Crystal & Case & Functional & Remark & Trap level E$_t$(+2/0) above E$_V$ of monoclinic HfO$_2$ [eV] \\
\hline
Ge on Hf's site near the interface of monoclinic HfO2(001) on amorphous SiO2 & site bonded to 7 O atoms, 0.5 Å on the monoclinic HfO$_2$ side of interface 2 & TASK & one site in one model; involves a charge at which the stack's own anions bond to each other; the same calculation in HSE06 missed its lab check & 0.35 \\